Li3NdEr2Se6 (No. 12) was studied in HSE06 (remark: 4f levels left out), where its calculated minimum direct energy gap equals 2.89 eV.

EuMgF4 (No. 63) was studied in r²SCAN shifted to the HSE06 gap, where its E_onset (direct absorption, α = 1/μm) equals 4.35 eV, its calculated absorption edge offset above E_g equals 1.20 eV, its E_onset (direct absorption, α = 10/μm) equals 5.15 eV, its direct-transition absorption coefficient α(589 nm) equals 0.00 per μm and its limiting efficiency of a 0.5-micrometre-thick solar cell based on the direct absorption spectrum equals 0.4 %.